First-principles data

Q: What does r²SCAN give for monoclinic RbCN (Cc, #9)?
A: The directional harmonic mean hole mass ⟨1/m_h*⟩⁻¹ is 2.183 m_0.

Q: What does MACE-MPA-0 (machine-learned potential) give for YNi3Cu2 (P6/mmm)?
A: The formation energy per atom is -0.3 eV atom⁻¹.

Task: estimate the r²SCAN result for Rh₃PtGa₂ (P2/m, #10) (ε_biax = +2% in the (001) plane).
Answer: V/N 14 Å^3/atom

Task: estimate the MACE-MPA-0 (machine-learned potential) result for Ag2GeMoN4 (I-4).
Answer: formation energy per atom 0.2 eV atom⁻¹

Task: estimate the HSE06 result for Cs₂KRbAu₄Se₄ (Imm2, #44) (+2% [100] uniaxial strain).
Answer: computed lowest direct bandgap 2.893 eV

Task: estimate the HSE06 result for SrIrNiB₂ (I4̄m2, #119).
Answer: formation energy per atom -0.4 eV atom⁻¹

Q: What does SCAN give for SrPd₂As₂ (I4/mmm, #139) (with the lattice vectors of SrCo₂As₂)?
A: The electronic DOS in a window of about ±0.2 eV centered on the Fermi energy is 0.739 states/eV per atom.

Task: estimate the HSE06 result for strontium thioindate (I422, #97).
Answer: computed band-gap energy 3.2 eV

Q: What does AM05 give for Cd₂LaZn₃ (P6/mmm, #191)?
A: The electronic DOS in a window of about ±0.2 eV centered on the Fermi energy is 0.427 states/eV per atom.

Q: What does PBEsol give for Pt₂Ge₂TeS (P2₁, #4) (remark: doubtful)?
A: The mean high-frequency relative permittivity is 25.50 and the orientationally averaged refractive index in the long-wavelength limit is 5.050.

Q: What does SevenNet-0 (machine-learned potential) give for MnCo3B2 (Fmm2) (remark: doubtful: the cell and its end members may not have kept one structure)?
A: The energy relative to the composition-weighted average of Mn₂B and Co₂B in their I4/mcm forms is 8.352 meV/atom.

Task: estimate the r2SCAN+D3(BJ) result for SnSiSSe3 (P3m1).
Answer: density 4.990 g/cc, mean NN distance 2.547 angstrom, a 3.607 angstrom, c 12.28 angstrom and average of the 6 shortest interatomic distances from the Si site 2.506 angstrom